## ScMnRh2 in #123
r2SCAN meta-GGA results
magnetic moment per atom: 1.12 Bohr magnetons per atom

## SrZrSe3 in #62
HSEsol results
magnetic moment per atom: 0.00 Bohr magnetons per atom